DFT results

Q: What does r2SCAN meta-GGA give for the (100) surface of LaPdSb2 in P4/nmm (4.5 Å film)?
A: The E_vac − EF is 4.1 eV.

Task: estimate the DFT (PBEsol) result for Co₃Pd₃Ni in R3m, no. 160.
Answer: lattice constant a 2.618 angstrom, unit-cell parameter c 43.91 angstrom, density 10.61 g/cm^3, nearest-neighbor distance averaged over all atoms 2.526 angstrom and smallest interatomic separation 2.434 angstrom

Task: estimate the OFR2 result for TiTa₄Mo₅ in P4/mmm, no. 123.
Answer: N(E) within ~0.4 eV of EF 0.973 states/eV per atom

Task: estimate the MACE-MPA-0 (machine-learned potential) result for the (101) surface plane of Ba₄SnP in P4/mmm, no. 123 (18.2 Å thick).
Answer: specific surface energy 0.2 J/m²

Q: What does r2SCAN meta-GGA give for the (101) surface plane of RhPdBi₄ in P4/mmm, no. 123 (11.6 Å thick)?
A: The nearest-neighbor distance averaged over all atoms is 2.859 angstrom, the separation of the film's two opposite outermost atomic planes is 9.660 angstrom and the smallest interatomic separation is 2.821 angstrom.

Q: What does r2SCAN+rVV10 give for the (10-10) surface plane of Y₂Zn₆Ge₃ in P-62m, no. 189 (19.4 Å thick)?
A: The N(E) within ~0.2 eV of EF is 0.277 states/eV per atom.

Task: estimate the ωB97X result for LiScAs₂O₇ in C2, no. 5.
Answer: calculated widest band gap in the vicinity of the Fermi level 11.11 eV and calculated E_gap (HOMO-LUMO) 11.11 eV

Task: estimate the HSE06 hybrid DFT result for an In atom occupying a Ga lattice site (InGa) in Mg₂Pt₃Ga₂ in R-3m, no. 166 (1 of 14 replaced).
Answer: N(E) within ~0.4 eV of EF 0.199 states/eV per atom

Q: What does DFT (PBEsol) give for the (101) surface plane of Lu₂MoO₆ in I-42m, no. 121 (7.7 Å thick)?
A: The calculated smallest direct gap is 3.474 eV.

Task: estimate the DFT (PBEsol) result for a Mo atom occupying a Pd lattice site (MoPd) in B2 PdCu in Pm-3m, no. 221 (1 of 16 replaced) (remark: doubtful).
Answer: M_tot per cell 0.374 μ_B and largest single-site spin moment (m_max) 0.170 μ_B

Q: What does DFT (PBEsol) give for a neutral Ni vacancy (VNi) (next to 6 Ag and 6 Ni) in Ni₇Ag₂ in P-31m, no. 162 (Ni-rich limit, 27-atom supercell)?
A: The E_f is 0.6 eV.

Task: estimate the r2SCAN meta-GGA result for La₂YBiTe₂ in C2, no. 5.
Answer: polycrystalline transverse sound velocity 2.044 km/s and Debye characteristic temperature from elastic data 210.5 K